{"compound": "K₂TaCl₆", "space_group": "Fm3̄m, cubic", "system": "-0.5% biaxial strain in the (110) plane", "method": "r²SCAN", "electronic DOS in a window of about ±0.2 eV centered on the Fermi energy [states/eV per atom]": 0.980, "energy relative to the unstrained structure [meV/atom]": 0.237, "average in-plane stress (tensile positive) [GPa]": -0.171}
{"compound": "La₄TiAsTe₂", "space_group": "P2/m, monoclinic", "method": "GGA-PBEsol", "electronic DOS in a window of about ±0.2 eV centered on the Fermi energy [states/eV per atom]": 0.970, "degree of spin polarisation around E_F [%]": 24.60, "maximum spin magnetic moment on a single atom [μB]": 1.865}
{"compound": "Mo₂IrO₆", "space_group": "P3̄m1, trigonal", "system": "at 10 GPa", "method": "r²SCAN+SOC", "remark": "not the ground state", "electronic DOS in a window of about ±0.2 eV centered on the Fermi energy [states/eV per atom]": 0.193, "maximum spin magnetic moment on a single atom [μB]": 1.763, "largest orbital moment magnitude on any atom [μB]": 0.055}
{"compound": "Ta₂W₆NbCr", "space_group": "Amm2, orthorhombic", "method": "GGA-PBEsol", "electronic DOS in a window of about ±0.2 eV centered on the Fermi energy [states/eV per atom]": 0.453}
{"compound": "D022 VPt3", "space_group": "I4/mmm", "system": "-1% uniaxial strain along [001]", "method": "GGA-PBEsol", "electronic DOS in a window of about ±0.2 eV centered on the Fermi energy [states/eV per atom]": 0.945, "⟨v_F⟩ [10⁵ m/s]": 3.020, "degree of spin polarisation around E_F [%]": 24.70, "maximum spin magnetic moment on a single atom [μB]": 0.428, "energy relative to the unstrained structure [meV/atom]": 1.072, "applied uniaxial stress (σ > 0 for tension) [GPa]": -2.145, "experiment": "unstrained VPt3 (phase not stated): ordered moment 1 μB (for V, 1.7 K, atomically ordered)"}
{"compound": "Hf₂O", "space_group": "P3̄m1, trigonal", "method": "mBEEF", "electronic DOS in a window of about ±0.2 eV centered on the Fermi energy [states/eV per atom]": 0.216, "⟨v_F⟩ [10⁵ m/s]": 6.750}
{"compound": "LaPtGaN", "space_group": "P4/nmm, tetragonal", "method": "WC", "electronic DOS in a window of about ±0.2 eV centered on the Fermi energy [states/eV per atom]": 0.329}
{"compound": "hcp Sc", "method": "SCAN", "electronic DOS in a window of about ±0.2 eV centered on the Fermi energy [states/eV per atom]": 1.929, "⟨v_F⟩ [10⁵ m/s]": 2.336}